First-principles data

crystal & system & functional & Hirshfeld spin density on each chlorine atom \\
\hline
gaseous In(CH2Ph)Cl2⁻ & doublet, anion of: (benzyl)dichloroindium & ωB97X-D3(BJ) & 0.07 \\
gaseous MoEtCl3⁻ & quartet, anion of: trichloro(ethyl)molybdenum & ωB97X-D3(BJ) & 0.13 \\
gaseous HfPhCl3⁻ & doublet, anion of: trichloro(phenyl)hafnium & ωB97X-D3(BJ) & 0.04 \\